First-principles data

Crystal & Space group & System & Method & Remark & Result \\
\hline
Pt2KS3 & R-3m & n-type conduction & r2SCAN with spin–orbit coupling & - & thermopower S with 1e+18 carriers/cm³ at 900 K -667 μV K⁻¹; thermopower S with 1e+19 carriers/cm³ at 900 K -475 μV K⁻¹; thermopower S with 1e+20 carriers/cm³ at 900 K -280 μV K⁻¹; thermopower S with 1e+21 carriers/cm³ at 900 K -105 μV K⁻¹ \\
Ca2GeB2O7 & P-421m & - & r²SCAN & signs depend on the cell's orientation & electronic contribution to the Pockels coefficient r63 -0.01 pm/V; electronic contribution to the Pockels coefficient r41 -0.01 pm/V \\